- a 4-atom Mg cluster on Al(111), lowest form found, unreacted with the surface: RPBE (remark: the same calculation in r2SCAN+rVV10 missed its lab check; the program warned about an electronic state) energy to detach one atom as an isolated adatom 0.43 eV
- Pt5 adsorbed on clean wurtzite ZnO(101̄0), lowest-energy structure found, unreacted with the surface: PBEsol (remark: the same calculation in r2SCAN+rVV10 missed its lab check; the intact adatom is only metastable; rests on an intact structure that is metastable against reacting with the surface) energy to detach one atom as an isolated adatom 2.26 eV
- a 5-atom Nb cluster on bare ZrN(100), lowest form found, unreacted with the surface: r²SCAN+rVV10 (remark: this method missed its lab check; the program warned about an electronic state) energy to detach one atom as an isolated adatom 1.25 eV